| Formula | Space group | Method | Result |
|---|---|---|---|
| Sr₄CrTaO₈ | Cmmm, no. 65 | r²SCAN+U | average on-site IFC (Sr) 114 N/m; average on-site IFC (Cr) 378 N/m; average on-site IFC (Ta) 555 N/m; average on-site IFC (O) 184 N/m |
| Na₂Cd(SeO₄)₂·2H₂O | P2₁/c, no. 14 | r²SCAN | average on-site IFC (Na) 38 N/m; average on-site IFC (Cd) 146 N/m; average on-site IFC (H) 250 N/m; average on-site IFC (Se) 950 N/m; average on-site IFC (O) 315 N/m |